Simulation summary

Compound & Space group & System & Theory & Remark & Electronic density of states near the Fermi level (within about 0.4 eV) [states/eV per atom] \\
\hline
Zr2CS MAX phase & P63/mmc & N substituting for C, 1 in 8 & DFT (LDA) & - & 0.276 \\
YTh3P7Cl & P1 & close pair & DFT-r2SCAN & doubtful: the average over energy may be far from the value at the Fermi level itself, and can even change the other way & 0.053 \\
NbO₄W & P-6m2 & neutral niobium-on-tungsten antisite (Nb_W), 24-atom host supercell & optB88-vdW & doubtful & 0.353 \\
PtInAl & F-43m & - & revTPSS & doubtful & 0.421 \\